First-principles data

PET-MAD-S 1.6 (machine-learned potential) run on Bi3Pb2Sr2Cl3 (Cm) finished: polycrystalline shear modulus in the Voigt-Reuss-Hill approximation = 8.30 GPa, VRH Young's modulus = 22.55 GPa, frequency of the highest optical mode at Γ in the computed cell = 215.3 cm⁻¹, Poisson's ratio (Voigt–Reuss–Hill average) = 0.359, longitudinal acoustic velocity (polycrystalline average) = 2.419 km s⁻¹, polycrystalline shear wave velocity = 1.135 km s⁻¹